Calculated properties

Task: estimate the HSE06 result for Be on Al's site next to Ge on Al's site in wurtzite AlN [P63mc] (charge +1, spin 1/2, about C1 symmetry, nucleus: Al with 4 N at 1.87 to 1.90 Å, 1.89 Å from the atom with the most spin) (remark: the isotropic part lacks core polarization).
Answer: isotropic hyperfine parameter a for ²⁷Al -27.0 MHz and axial part b of the aluminum-27 hyperfine interaction (A∥ = A_iso + 2b) 1.02 MHz

Q: What does r2SCAN+rVV10 give for In and Y co-doped wurtzite AlN (12.5% and 12.5% of cation sites, respectively) (cell relaxed to zero stress, single Al36In6Y6N48 SQS, lowest-energy polarization inversion path found with no imposed uniformity, 48 f.u.)?
A: The volume per cation site at the transition state is 24.04 Å3, the axial ratio c/a at the transition state is 1.614 and the computed energy gap (at the transition state) is 2.91 eV.

Task: estimate the r2SCAN ΔSCF on r2SCAN+rVV10 geometries result for a Si atom (in a molecule with no bond to the surface; bonded to 3 O and C) of intact adsorbed (3-aminopropyl)triethoxysilane on β-Si3N4(0001) termination carrying 6.0 NH2 + 6.0 NH per nm² (adsorbate coverage of 0.67 per nm²) (remark: not checked against measurements).
Answer: core-level Si 2p3/2 binding-energy shift (relative to Si bonded to 3 O and C in gaseous APTES) -0.57 eV, initial-state part of the Si 2p3/2 shift (relative to Si bonded to 3 O and C in gaseous APTES) 0.17 eV and final-state (screening) part of the Si 2p3/2 shift (relative to Si bonded to 3 O and C in gaseous APTES) -0.74 eV

Q: What does rev-vdW-DF2 give for the band of the O-H stretch of weakly hydrogen-bonded OH bonded to Hf and Si (one mode per cell) at the reacting site after the step Hf-O-H* + TiCl4 → Hf-O-TiCl3* + HCl (earlier: HfCl4 binds at O-H and loses Cl as HCl, then H2O replaces the grafted group's Cl with OH, releasing HCl (three times)) on hydroxylated α-cristobalite SiO2(101) (single silanols, 4.9 OH/nm²) (in-plane cell area of 1.6 nm²) (remark: not checked against measurements; the product may have lower forms)?
A: The integrated IR absorption intensity per cell, polarised along the surface normal is 2.6 km/mol.

Q: What does rev-vdW-DF2 give for scission of CH3NCH* into CH3N* and CH* on Al-terminated ZrAl3 (110) in the D0₂₃ (ZrAl3-type) structure?
A: The dTS(C-N), breaking bond is 2.07 Å, the magnitude of the TS imaginary frequency with the slab atoms held fixed is 392 1/cm, the net adsorbate charge at the transition state from Bader analysis is -2.42 e and the ΔZPE‡ (forward) is -0.11 eV.

Task: estimate the DD-PBE0 on HSE06 geometries result for Cr_Ge in Ge (germanium) (at the measured lattice, charge -1, spin 3/2, about C3v symmetry, nucleus: Ge with 4 Ge at 2.45 to 2.46 Å, 6.17 Å from the atom with the most spin, mean of 6 alike) (remark: may be spin-contaminated; sensitive to the k-mesh; the isotropic part lacks core polarization).
Answer: ⁷³Ge Fermi contact hyperfine interaction 0.61 MHz and b(⁷³Ge) (hyperfine tensor with A∥ = a + 2b) 0.28 MHz

Q: What does optB88-vdW//rev-vdW-DF2 give for NiCp(NO) adsorbed on Al/Ni-terminated NiAl(110) precovered with 6.4 CH3 per nm² (0.94 nm² cell) (remark: the same calculation in rev-vdW-DF2 missed its lab check on clean surfaces)?
A: The energy of adsorption (negative = exothermic) is -1.90 eV and the change in adsorption energy relative to the clean surface (positive = weaker binding) is 0.33 eV.

Q: What does HSE06 give for Cr_i in ordered Hf0.5Zr0.5O2 [P2_1] (chemically ordered alloy) (remark: a lower state may be missing; less sure for a partly filled d or f shell; an unsure finite-size correction; the host's gap may be too narrow; this method missed its lab check)?
A: The (5+/4+) defect level above the top of the valence band is 0.32 eV and the (5+/4+) defect level below the bottom of the conduction band is 5.41 eV.

Q: What does rev-vdW-DF2 give for the surface reaction CHCHCHCHCCH(ads) + O(ads) → CHCCHCHCCH(ads) + OH(ads) on W(110) (remark: not checked against measurements)?
A: The reaction energy with each species adsorbed separately is 0.19 eV.

Q: What does optB86b-vdW give for a bilayer of SnSSe (Se-Sn-S from the bottom) on ZrS2 in AbC AcB stacking (site order bottom to top, uppercase = anion, coherently strained layers) (remark: not checked against measurements; sensitive to the choice of valence shells)?
A: The interlayer separation measured between the facing planes of atoms is 2.996 Å.

Task: estimate the HSE06 result for an O vacancy holding one H in amorphous In-Sb oxide (In:Sb = 5:1) (average over sites) (remark: a learned potential made the glass; not checked against measurements; leaves out levels buried in the valence band, so may be too shallow; some of its traps are shallow in r2SCAN, and may ionise in a larger cell).
Answer: filled KS defect level vs. CBM, q = -1 -0.86 eV

Q: What does PBEsol on HSE06 geometries give for the Nb_Hf-V_O associate in baddeleyite-type hafnium(IV) oxide (charge 0, spin 1/2, on the O site with 4 Hf at a mean 2.20 Å, about C1 symmetry, nucleus: Hf with 6 O at 2.02 to 2.26 Å, 3.33 Å from the atom with the most spin) (remark: hardly checked against measurements for such a metal; the isotropic part lacks core polarization)?
A: The isotropic hyperfine coupling constant of ¹⁷⁷Hf is -7.83 MHz and the ¹⁷⁷Hf anisotropic hyperfine parameter b (A∥ = a + 2b) is -1.21 MHz.

Q: What does DD-RSH-CAM give for P on S's site in zinc-blende ZnS [F-43m] (remark: this method missed its lab check)?
A: The (0/1-) defect level above the top of the valence band is 1.43 eV and the (0/1-) defect level below the bottom of the conduction band is 2.66 eV.
When ZnS (phase not stated) is measured, the defect level above the valence band is 550 meV (for P, acceptor).

Task: estimate the r2SCAN + T-matrix and Boltzmann transport result for Ni_Al in AlAs (aluminium arsenide) (charge state 0, 3 unpaired spins, defect concentration 1e20 cm⁻³) (remark: this method missed its lab check; leaves out scattering by the defect's spin or reorientation).
Answer: lattice thermal conductivity at 300 K with a boundary scattering length of 20 nm 7.95 W/m-K, lattice thermal conductivity at 300 K with a boundary scattering length of 100 nm 18.9 W/m-K and lattice thermal conductivity at 300 K with a boundary scattering length of 1000 nm 38.9 W/m-K

Task: estimate the rev-vdW-DF2 result for the reaction Hf(N(CH3)2)Cp(NH)* → Hf(HN(CH3)2)CpN* on Hf/N-terminated HfN(100) (remark: this method puts whole depositions too far uphill).
Answer: reaction energy with each species adsorbed separately 2.09 eV

Q: What does G0W0@ωB97X-D3(BJ)//ωB97X-D3(BJ) give for gaseous Pd(allyl) (name: (allyl)palladium) (remark: not checked against measurements)?
A: The negative of the energy of occupied level 1 relative to vacuum, counted from the highest, degenerate levels grouped is 6.3 eV, the negative of the energy of occupied level 2 relative to vacuum, counted from the highest, degenerate levels grouped is 8.2 eV, the negative of the energy of occupied level 3 relative to vacuum, counted from the highest, degenerate levels grouped is 8.5 eV, the negative of the energy of occupied level 4 relative to vacuum, counted from the highest, degenerate levels grouped is 8.7 eV, the negative of the energy of occupied level 5 relative to vacuum, counted from the highest, degenerate levels grouped is 8.9 eV and the negative of the energy of occupied level 6 relative to vacuum, counted from the highest, degenerate levels grouped is 9.0 eV.

Q: What does rev-vdW-DF2 give for the fragmentation of adsorbed SiCl2CH3 into CH3 and SiCl2 adspecies on Si-terminated Mo5Si3(110)?
A: The dTS(C-Si), breaking bond is 2.17 Å, the magnitude of the TS imaginary frequency with the slab atoms held fixed is 257 1/cm, the net adsorbate charge at the transition state from Bader analysis is -0.42 e and the ΔZPE‡ (forward) is -0.05 eV.

Q: What does harmonic transition-state theory on rev-vdW-DF2 give for MoOCl4* → MoCl4* + O* on Mo(321) precovered with 7.2 Cl/nm² (in-plane cell area 1.11 nm²) (remark: this method missed its lab check on clean surfaces' barriers; the layer rearranges into a higher form than its reference, and a lower one may exist; any barrier to entering the layer is left out; further bonds break past the saddle)?
A: The log10 of the reactive sticking probability at 300 °C, assuming no blocking by the layer is 0.0.

Task: estimate the HSE06 result for interstitial H near the interface of amorphous Al2O3 on bixbyite In2O3(001) (2.3 Å into the bixbyite In2O3 from interface 1, bonded to 1 O at charge +1, bonded to 2 In at charge -1) (remark: one site in one model; this method missed its lab check).
Answer: A_iso(1H) of the atom with the highest spin population, q = 0 1244.3 MHz

Q: What does ωB97M-V/SMD//B3LYP-D4 give for the aqueous oxidation of the Si-Ge bond of Si(OH)2-Ge on an edge of a ten-atom cage cut from silicon and capped with H, as on a (100) face, with Si elsewhere (a cluster model of SiGe) by H2O2 (microsolvated by 3 additional H2O, c(etchant) = 1 mol/L, oxidation in multiple steps) (remark: this method missed its lab check)?
A: The G(reactant complex) − G(separated reactants) at 25 °C is 15.3 kJ/mol, the free-energy difference at 25 °C (first intermediate, an adduct, minus separated reactants) is 60.6 kJ/mol, the Gibbs energy ΔG at 25 °C of transition state 2 (2 hydrogen transfers) referenced to infinitely separated reactants is 70.5 kJ/mol, the Gibbs energy ΔG of the 2nd intermediate (addition complex) relative to the infinitely separated reactants at 25 °C is 45.4 kJ/mol, the Gibbs energy of the third transition state relative to the separated reactants (Ge-O forms, Si-Ge breaks, O-O breaks and 3 H transfers, 25 °C) is 80.8 kJ/mol and the Gibbs free energy change from the separated reactants to the product complex at 25 °C is -434.8 kJ/mol.

Q: What does HSE06 on r2SCAN geometries give for an O atom (bonded to 1 In and 2 Ga; 3.08 Å from the defect) at an O vacancy holding one H (charge -1; as H on metal; the missing O was bonded to 3 Ga and 1 Zn; nearest metals Ga at 1.5 Å, Ga at 1.8 Å, Zn at 2.2 Å, Ga at 2.4 Å and Zn at 3.4 Å) in amorphous multicomponent oxide with In, Ga and Zn cations in a mole ratio of 1:4:1 (remark: such values missed their lab check; a learned potential made the glass; it may ionize in a larger cell; metals trap two of the electrons, and in HSE06 such forms are almost never as stable as charge +1)?
A: The nuclear quadrupole coupling constant C_Q of ¹⁷O is 5.49 MHz.

Task: estimate the DD-r2SCAN result for the C_Si-Na_i associate in Si (elemental silicon) (total magnetization (μB): 1 for q = 0, 0 for q = -1) (remark: one charge is never the lowest (negative U); the pair isn't bound at some charges; such values missed their lab check).
Answer: free-to-bound emission linewidth at 0 K (electron capture in charge state 0) 0.10 eV and photoluminescence linewidth at 0 K for recombination of a valence-band hole with the defect in charge state -1 0.11 eV

Task: estimate the rev-vdW-DF2//r2SCAN+rVV10 result for C2H4 on rutile SnO2(110) with a fluorinated surface of 4.7 terminal and 4.7 bridging F per nm² (associative (non-dissociative) adsorption at 0.78 nm⁻²) (remark: not checked against measurements; depends on the slab's thickness).
Answer: adsorption energy, defined as E(adsorbate/surface) − E(surface) − E(free adsorbate) -0.44 eV

Q: What does r2SCAN+rVV10 give for Co on Ge's site in cristobalite-like GeSe2 [I-42d]?
A: The Q_Bader(Co), q = -2 is 0.75 e.